Computed values

Formula  Space group  System  Functional  Remark  Hf-177 isotropic HFCC [MHz]  Axial part (A∥ − A_iso)/2 of the ¹⁷⁷Hf hyperfine tensor [MHz]
monoclinic HfO2  P21/c  Pd on Hf's site, charge +1, spin 1/2, about C1 symmetry, nucleus: Hf with 7 O at 2.03 to 2.33 Å, 2.33 Å from the atom with the most spin  PBEsol on HSE06 geometries  hardly checked against measurements for such a metal; the isotropic part lacks core polarization  -9.82  -0.34